Crystal; Symmetry; Case; Theory; Calculated band gap Eg [eV]
RbCrSe₂; R3̄m, #166; two-up, two-down spin sequence; SCAN0; 3.07
K₂InSbI₆; R3, #146; -; revM06; 2.74